Simulation summary

We ran DFT (r2SCAN) on MgCN2 (R-3m) and found that its formation energy is -0.75 eV/atom. When it is measured, the formation enthalpy is -61 kcal/mol (298 K).
When CaAlGe (P-6m2) is calculated with DFT (r2SCAN), the formation energy is -0.52 eV/atom.
When ScB2C4 (Pmc21) is calculated with DFT (PBE), the formation energy is -0.27 eV/atom.
When (NH4)2NaVF6 (Fm-3m) is calculated with DFT (r2SCAN), the formation energy is -1.70 eV/atom.